First-principles data

* amorphous gallium-zinc oxide (1:1 Ga:Zn), O atom (bonded to 1 Ga and 2 Zn; 2.56 Å from the defect) at an O vacancy (charge +2; the missing O was bonded to 2 Ga and 1 Zn; nearest metals Zn at 1.5 Å, Ga at 2.1 Å, Ga at 2.9 Å, Zn at 3.1 Å and Ga at 3.3 Å): r²SCAN (remark: not checked against measurements; a learned potential made the glass; includes a lasting rearrangement of the glass; without the cell's charged background, about 0.2 eV higher per unit of positive charge; with the core hole its sign may differ) initial-state chemical shift of the O 1s binding energy from its mean in the defect-free film -0.46 eV, O 1s binding energy shift without final-state effects, relative to the same atom in the absence of the defect 0.02 eV
* non-crystalline In–Ga–Zn oxide with [In]:[Ga]:[Zn] = 1:1:2, O atom (bonded to 2 In, 1 Ga and 1 Zn; 3.38 Å from the defect) at an O vacancy (charge +2; the missing O was bonded to 2 In and 2 Zn; nearest metals Zn at 1.8 Å, In at 2.3 Å, In at 2.3 Å, Zn at 2.8 Å and Ga at 3.3 Å): r²SCAN (remark: not checked against measurements; a learned potential made the glass; without the cell's charged background, about 0.2 eV higher per unit of positive charge; with the core hole its sign may differ) initial-state chemical shift of the O 1s binding energy from its mean in the defect-free film 0.91 eV, O 1s binding energy shift without final-state effects, relative to the same atom in the absence of the defect 0.07 eV
* non-crystalline In–Ga–Zn oxide with [In]:[Ga]:[Zn] = 3:1:2, O atom (bonded to 3 In and 1 Zn; 3.64 Å from the defect) at an O vacancy (charge +2; the missing O was bonded to 1 In, 1 Ga and 1 Zn; nearest metals Zn at 1.8 Å, Ga at 2.0 Å, In at 2.6 Å, In at 3.3 Å and In at 3.4 Å): r²SCAN (remark: not checked against measurements; a learned potential made the glass; the structure isn't a minimum in HSE06; without the cell's charged background, about 0.2 eV higher per unit of positive charge; with the core hole its sign may differ) initial-state chemical shift of the O 1s binding energy from its mean in the defect-free film 0.20 eV, O 1s binding energy shift without final-state effects, relative to the same atom in the absence of the defect 0.23 eV
* amorphous gallium-zinc oxide (1:5 Ga:Zn), O atom (bonded to 1 Ga and 3 Zn; 3.19 Å from the defect) at interstitial H (charge -1; as a hydroxyl; nearest metals Zn at 2.4 Å, Zn at 2.4 Å, Zn at 2.5 Å, Ga at 2.6 Å and Zn at 2.8 Å): r²SCAN (remark: not checked against measurements; a learned potential made the glass; metals trap two of the electrons, and in HSE06 such forms are almost never as stable as charge +1; without the cell's charged background, about 0.2 eV higher per unit of positive charge; with the core hole its sign may differ) initial-state chemical shift of the O 1s binding energy from its mean in the defect-free film 0.62 eV, O 1s binding energy shift without final-state effects, relative to the same atom in the absence of the defect -0.35 eV
* amorphous In-Zn oxide (In:Zn = 1:5), O atom (bonded to 4 Zn; 3.73 Å from the defect) at interstitial H (charge -1; as H on metal; nearest metals Zn at 1.6 Å, Zn at 1.6 Å, Zn at 2.6 Å, Zn at 2.7 Å and Zn at 2.9 Å): r²SCAN (remark: not checked against measurements; a learned potential made the glass; the structure isn't a minimum in HSE06; usually not the lowest form at this charge; includes a lasting rearrangement of the glass; without the cell's charged background, about 0.2 eV higher per unit of positive charge; with the core hole its sign may differ) initial-state chemical shift of the O 1s binding energy from its mean in the defect-free film 0.11 eV, O 1s binding energy shift without final-state effects, relative to the same atom in the absence of the defect 0.03 eV
* amorphous In-Ga oxide (In:Ga = 1:1), O atom (bonded to 1 In and 2 Ga; 3.29 Å from the defect) at an O vacancy (charge 0; the missing O was bonded to 1 In and 2 Ga; nearest metals In at 1.5 Å, Ga at 1.8 Å, Ga at 2.5 Å, Ga at 3.0 Å and Ga at 3.6 Å): r²SCAN (remark: not checked against measurements; a learned potential made the glass; with the core hole its sign may differ) initial-state chemical shift of the O 1s binding energy from its mean in the defect-free film 0.07 eV, O 1s binding energy shift without final-state effects, relative to the same atom in the absence of the defect -0.06 eV
* non-crystalline In–Ga–Zn oxide with [In]:[Ga]:[Zn] = 1:4:1, O atom (bonded to 2 In and 1 Ga; 3.01 Å from the defect) at interstitial H (charge +1; as a hydroxyl; nearest metals Ga at 2.4 Å, Ga at 2.6 Å, In at 2.6 Å, Zn at 2.8 Å and In at 3.3 Å): r²SCAN (remark: not checked against measurements; a learned potential made the glass; includes a lasting rearrangement of the glass; without the cell's charged background, about 0.2 eV higher per unit of positive charge; with the core hole its sign may differ) initial-state chemical shift of the O 1s binding energy from its mean in the defect-free film 0.11 eV, O 1s binding energy shift without final-state effects, relative to the same atom in the absence of the defect -0.01 eV
* non-crystalline In–Ga–Zn oxide with [In]:[Ga]:[Zn] = 5:1:6, O atom (bonded to 1 Ga and 2 Zn; 3.44 Å from the defect) at interstitial H (charge -1; as a hydroxyl; nearest metals Zn at 2.4 Å, Zn at 2.4 Å, In at 2.6 Å, In at 2.7 Å and Ga at 3.1 Å): r²SCAN (remark: not checked against measurements; a learned potential made the glass; it may ionize in a larger cell; metals trap two of the electrons, and in HSE06 such forms are almost never as stable as charge +1; without the cell's charged background, about 0.2 eV higher per unit of positive charge; with the core hole its sign may differ) initial-state chemical shift of the O 1s binding energy from its mean in the defect-free film -0.21 eV, O 1s binding energy shift without final-state effects, relative to the same atom in the absence of the defect -0.06 eV
* amorphous indium-gallium oxide (2:1 In:Ga), O atom (bonded to 1 In and 2 Ga; 2.79 Å from the defect) at interstitial H (charge -1; as H on metal; nearest metals In at 1.8 Å, In at 2.0 Å, Ga at 2.4 Å, Ga at 3.3 Å and Ga at 3.6 Å): r²SCAN (remark: not checked against measurements; a learned potential made the glass; usually not the lowest form at this charge; without the cell's charged background, about 0.2 eV higher per unit of positive charge; with the core hole its sign may differ) initial-state chemical shift of the O 1s binding energy from its mean in the defect-free film 0.12 eV, O 1s binding energy shift without final-state effects, relative to the same atom in the absence of the defect 0.04 eV
* amorphous In-Ga-Zn oxide (In:Ga:Zn = 1:3:6), O atom (bonded to 1 In, 1 Ga and 2 Zn; 3.23 Å from the defect) at interstitial H (charge -1; as H on metal; nearest metals Zn at 1.6 Å, In at 2.2 Å, Zn at 2.6 Å, Ga at 2.7 Å and Ga at 3.1 Å): r²SCAN (remark: not checked against measurements; a learned potential made the glass; usually not the lowest form at this charge; includes a lasting rearrangement of the glass; without the cell's charged background, about 0.2 eV higher per unit of positive charge; with the core hole its sign may differ) initial-state chemical shift of the O 1s binding energy from its mean in the defect-free film -0.29 eV, O 1s binding energy shift without final-state effects, relative to the same atom in the absence of the defect -0.19 eV
* amorphous Ga-Zn oxide (Ga:Zn = 2:1), O atom (bonded to 2 Ga and 1 Zn; to 2 Ga and 2 Zn without the defect; 2.86 Å from the defect) at an O vacancy (charge +2; the missing O was bonded to 2 Ga and 1 Zn; nearest metals Ga at 2.0 Å, Ga at 2.3 Å, Zn at 2.5 Å, Ga at 3.1 Å and Ga at 3.4 Å): r²SCAN (remark: not checked against measurements; a learned potential made the glass; includes a lasting rearrangement of the glass; without the cell's charged background, about 0.2 eV higher per unit of positive charge; with the core hole its sign may differ) initial-state chemical shift of the O 1s binding energy from its mean in the defect-free film -0.22 eV, O 1s binding energy shift without final-state effects, relative to the same atom in the absence of the defect 0.21 eV
* amorphous gallium-zinc oxide (5:1 Ga:Zn), O atom (bonded to 3 Ga and 1 Zn; 3.63 Å from the defect) at an O vacancy (charge 0; the missing O was bonded to 3 Ga; nearest metals Ga at 1.5 Å, Ga at 1.6 Å, Ga at 2.2 Å, Ga at 3.1 Å and Zn at 3.5 Å): r²SCAN (remark: not checked against measurements; a learned potential made the glass; with the core hole its sign may differ) initial-state chemical shift of the O 1s binding energy from its mean in the defect-free film 0.49 eV, O 1s binding energy shift without final-state effects, relative to the same atom in the absence of the defect 0.06 eV
* amorphous In-Ga oxide (In:Ga = 1:2), O atom (bonded to 2 In and 1 Ga; to 1 In and 2 Ga without the defect; 2.37 Å from the defect) at an O vacancy (charge +2; the missing O was bonded to 2 In and 1 Ga; nearest metals Ga at 2.1 Å, In at 2.2 Å, In at 2.4 Å, Ga at 2.9 Å and Ga at 3.4 Å): r²SCAN (remark: not checked against measurements; a learned potential made the glass; without the cell's charged background, about 0.2 eV higher per unit of positive charge; with the core hole its sign may differ) initial-state chemical shift of the O 1s binding energy from its mean in the defect-free film -0.34 eV, O 1s binding energy shift without final-state effects, relative to the same atom in the absence of the defect -0.16 eV
* non-crystalline In–Ga–Zn oxide with [In]:[Ga]:[Zn] = 4:1:1, O atom (bonded to 3 In; 3.33 Å from the defect) at an O vacancy holding one H (charge -1; as H on metal; the missing O was bonded to 4 In; nearest metals In at 1.8 Å, In at 2.1 Å, In at 2.5 Å, In at 2.5 Å and Ga at 3.4 Å): r²SCAN (remark: not checked against measurements; a learned potential made the glass; it may ionize in a larger cell; metals trap two of the electrons, and in HSE06 such forms are almost never as stable as charge +1; without the cell's charged background, about 0.2 eV higher per unit of positive charge; with the core hole its sign may differ) initial-state chemical shift of the O 1s binding energy from its mean in the defect-free film 0.16 eV, O 1s binding energy shift without final-state effects, relative to the same atom in the absence of the defect 0.04 eV
* amorphous In-Zn oxide (In:Zn = 2:1), O atom (bonded to 3 In and 1 Zn; 2.87 Å from the defect) at an O vacancy holding one H (charge +1; as H on metal; the missing O was bonded to 3 In and 1 Zn; nearest metals In at 2.3 Å, In at 2.4 Å, In at 2.4 Å, Zn at 2.7 Å and In at 2.9 Å): r²SCAN (remark: not checked against measurements; a learned potential made the glass; the structure isn't a minimum in HSE06; includes a lasting rearrangement of the glass; without the cell's charged background, about 0.2 eV higher per unit of positive charge; with the core hole its sign may differ) initial-state chemical shift of the O 1s binding energy from its mean in the defect-free film -0.32 eV, O 1s binding energy shift without final-state effects, relative to the same atom in the absence of the defect -0.07 eV
* non-crystalline In–Ga–Zn oxide with [In]:[Ga]:[Zn] = 2:1:1, O atom (bonded to 1 In, 1 Ga and 1 Zn; 3.40 Å from the defect) at an O vacancy with one H 3.7 Å away (charge -1; as H on metal; the missing O was bonded to 1 In, 1 Ga and 1 Zn; the metals nearest to the vacant site are In at 2.2 Å, In at 2.6 Å, Ga at 3.3 Å, Zn at 3.6 Å and Ga at 3.8 Å): r²SCAN (remark: not checked against measurements; a learned potential made the glass; it may ionize in a larger cell; metals trap two of the electrons, and in HSE06 such forms are almost never as stable as charge +1; includes a lasting rearrangement of the glass; without the cell's charged background, about 0.2 eV higher per unit of positive charge; with the core hole its sign may differ) initial-state chemical shift of the O 1s binding energy from its mean in the defect-free film -0.58 eV, O 1s binding energy shift without final-state effects, relative to the same atom in the absence of the defect -0.52 eV
* amorphous Ga2O3 (a-Ga2O3), O atom (bonded to 3 Ga; 3.91 Å from the defect) at interstitial H (charge +1; as a hydroxyl; nearest metals Ga at 2.4 Å, Ga at 2.4 Å, Ga at 2.6 Å, Ga at 2.7 Å and Ga at 3.4 Å): r²SCAN (remark: not checked against measurements; a learned potential made the glass; without the cell's charged background, about 0.2 eV higher per unit of positive charge; with the core hole its sign may differ) initial-state chemical shift of the O 1s binding energy from its mean in the defect-free film 0.12 eV, O 1s binding energy shift without final-state effects, relative to the same atom in the absence of the defect 0.06 eV
* amorphous indium-zinc oxide (5:1 In:Zn), O atom (bonded to 3 In and 1 Zn; 3.65 Å from the defect) at interstitial H (charge -1; as H on metal; nearest metals In at 1.8 Å, In at 1.9 Å, In at 2.1 Å, Zn at 3.1 Å and In at 3.4 Å): r²SCAN (remark: not checked against measurements; a learned potential made the glass; the structure isn't a minimum in HSE06; usually not the lowest form at this charge; without the cell's charged background, about 0.2 eV higher per unit of positive charge; with the core hole its sign may differ) initial-state chemical shift of the O 1s binding energy from its mean in the defect-free film 0.17 eV, O 1s binding energy shift without final-state effects, relative to the same atom in the absence of the defect 0.02 eV
* InGaZnO4 (amorphous, low density, 4.75 g/cm³), O atom (of a hydroxyl; neighbours Zn at 1.93 Å (which has 4 O), In at 2.06 Å (5 O); H at 0.972 Å; 0.97 Å from the defect) at interstitial H (charge -1; as a hydroxyl; nearest metals In at 2.5 Å, Zn at 2.7 Å, Zn at 2.7 Å, In at 3.6 Å and Ga at 3.6 Å): r²SCAN (remark: not checked against measurements; a learned potential made the glass; metals trap two of the electrons, and in HSE06 such forms are almost never as stable as charge +1; without the cell's charged background, about 0.2 eV higher per unit of positive charge; with the core hole its sign may differ) initial-state chemical shift of the O 1s binding energy from its mean in the defect-free film 0.27 eV, O 1s binding energy shift without final-state effects, relative to the same atom in the absence of the defect 0.69 eV
* amorphous In-Zn oxide (In:Zn = 1:1), O atom (bonded to 2 In and 2 Zn; to 1 In and 2 Zn without the defect; 3.69 Å from the defect) at interstitial H (charge +1; as a hydroxyl; nearest metals In at 2.6 Å, Zn at 2.6 Å, In at 2.6 Å, In at 2.7 Å and In at 3.2 Å): r²SCAN (remark: not checked against measurements; a learned potential made the glass; without the cell's charged background, about 0.2 eV higher per unit of positive charge; with the core hole its sign may differ) initial-state chemical shift of the O 1s binding energy from its mean in the defect-free film 0.03 eV, O 1s binding energy shift without final-state effects, relative to the same atom in the absence of the defect 0.83 eV
* amorphous In-Ga oxide (In:Ga = 3:1), O atom (bonded to 4 In; 3.76 Å from the defect) at interstitial H (charge -1; as H on metal; nearest metals Ga at 1.6 Å, In at 2.3 Å, In at 3.0 Å, Ga at 3.4 Å and In at 3.5 Å): r²SCAN (remark: not checked against measurements; a learned potential made the glass; usually not the lowest form at this charge; includes a lasting rearrangement of the glass; without the cell's charged background, about 0.2 eV higher per unit of positive charge; with the core hole its sign may differ) initial-state chemical shift of the O 1s binding energy from its mean in the defect-free film -0.19 eV, O 1s binding energy shift without final-state effects, relative to the same atom in the absence of the defect 0.10 eV
* non-crystalline In–Ga–Zn oxide with [In]:[Ga]:[Zn] = 2:1:3, O atom (bonded to 2 In and 1 Ga; to 2 In, 1 Ga and 1 Zn without the defect; 3.06 Å from the defect) at interstitial H (charge -1; as a hydroxyl; nearest metals Zn at 2.5 Å, Ga at 2.7 Å, Zn at 2.7 Å, In at 2.9 Å and In at 2.9 Å): r²SCAN (remark: not checked against measurements; a learned potential made the glass; it may ionize in a larger cell; metals trap two of the electrons, and in HSE06 such forms are almost never as stable as charge +1; includes a lasting rearrangement of the glass; without the cell's charged background, about 0.2 eV higher per unit of positive charge; with the core hole its sign may differ) initial-state chemical shift of the O 1s binding energy from its mean in the defect-free film -0.24 eV, O 1s binding energy shift without final-state effects, relative to the same atom in the absence of the defect -0.72 eV
* non-crystalline In–Ga–Zn oxide with [In]:[Ga]:[Zn] = 2:1:2, O atom (bonded to 2 In and 1 Zn; 2.80 Å from the defect) at an O vacancy (charge +2; the missing O was bonded to 2 In, 1 Ga and 1 Zn; nearest metals Ga at 1.6 Å, Zn at 2.1 Å, In at 2.6 Å, In at 2.8 Å and Zn at 3.4 Å): r²SCAN (remark: not checked against measurements; a learned potential made the glass; without the cell's charged background, about 0.2 eV higher per unit of positive charge; with the core hole its sign may differ) initial-state chemical shift of the O 1s binding energy from its mean in the defect-free film -0.34 eV, O 1s binding energy shift without final-state effects, relative to the same atom in the absence of the defect 0.34 eV
* amorphous Ga-Zn oxide (Ga:Zn = 1:2), O atom (bonded to 4 Zn; 3.43 Å from the defect) at interstitial H (charge +1; as a hydroxyl; nearest metals Ga at 2.4 Å, Zn at 2.4 Å, Zn at 2.5 Å, Zn at 2.9 Å and Zn at 3.0 Å): r²SCAN (remark: not checked against measurements; a learned potential made the glass; includes a lasting rearrangement of the glass; without the cell's charged background, about 0.2 eV higher per unit of positive charge; with the core hole its sign may differ) initial-state chemical shift of the O 1s binding energy from its mean in the defect-free film -0.15 eV, O 1s binding energy shift without final-state effects, relative to the same atom in the absence of the defect 0.04 eV